Q: What does rVV10 give for monoclinic Li(H<sub>2</sub>SeO<sub>3</sub>)(HSeO<sub>3</sub>) (#7)?
A: The lattice constant a is 5.482 Å, the lattice constant b is 7.906 Å, the lattice constant c is 7.150 Å and the cell angle β is 122.14 degrees.